Computed values

Compound; Space group; Case; Theory; Remark; Result
Al1 As3 Sc2(001) slab; Immm; 11.5 Å thick film; DFT (PBEsol); -; theoretical band gap 0.00 eV
N3 V2; P-3m1; Mo substituting for vanadium (Mo_V), 1 out of 14; DFT (PBE); doubtful: it includes the strain energy of another functional's geometry; substitution energy E_sub 1.16 eV
Bi1 Sb1 Se1 Te2; P2/m; nanosheet, 2-layer-thick film; PBE+D3(BJ); -; cleavage energy E_cl 0.43 J/m²
B1 PbTe(110) slab; -; 9.1 Å thick film; DFT (LDA); doubtful: it includes the strain energy of another functional's geometry; surface energy σ 0.40 J/m²
Ga3Al4P7; R3m; Cd substituting for Ga (site 3 of 3), 1 in 9; r2SCAN+rVV10; doubtful: it includes the strain energy of another functional's geometry; substitution energy E_sub 1.74 eV
ordered W0.5Mo0.5Al5; P312; neutral Al vacancy defect (Vac_Al) (site 4 of 5), supercell size: 36 atoms; DFT (PBEsol); -; DOS within ~0.4 eV of E_F 0.280 states/eV per atom
Ag6 In1 Sn1; Pmm2; Hg substituting for In (Hg_In), 1 out of 4; DFT (LDA); -; DOS within ~0.4 eV of E_F 0.311 states/eV per atom
Nb; -; (001) film, about 10 Å thick, with Ag for the outermost Nb; PW91; -; workfunction 4.15 eV
Bi1 Ni1 Pd1 Sb1; P3m1; -; PET-OMat-S (machine-learned potential); -; "modulus of rigidity (Hill average) 27.58 GPa; aggregate Young's modulus Y (VRH) 75.10 GPa; C11 120.1 GPa; C12 71.67 GPa; C13 77.95 GPa; C33 118.6 GPa"
CdZn5S3Te3; P3m1; neutral Te vacancy (next to 4 Zn), 36-atom cell, from the pure elements; MACE-MPA-0 (machine-learned potential); -; defect formation enthalpy ΔH_f 3.13 eV
wurtzite SnC(11-20) slab; -; H-terminated 5.3 Å slab; DFT (LDA); -; electron affinity 2.26 eV
Pt3 Se4 Te2(100) slab; C2/m; 6.7 Å thick film; DFT (PBE); -; "nearest-neighbor distance averaged over all atoms 2.536 Å; film thickness measured between the outermost atomic centers 5.378 Å; shortest interatomic contact 2.490 Å"
MgCdZnTe3; P3m1; (11-20) surface, 6.8 Å film; DFT (PBE); -; valence band maximum below the vacuum level 5.39 eV
C4 Mo1 Si3(11-20) slab; P3m1; 4.7 Å thick film; PET-OMAD-S (machine-learned potential); -; surface energy σ 2.37 J/m²
ordered Cd0.25Mg0.75O; Amm2; In substituting for Cd (In_Cd), 1 out of 4; vdW-DF-C09; doubtful: it includes the strain energy of another functional's geometry; substitution energy E_sub 0.02 eV
Ta2WTiSi4; Pmm2; -; r2SCAN+rVV10; -; DOS within ~0.4 eV of E_F 0.443 states/eV per atom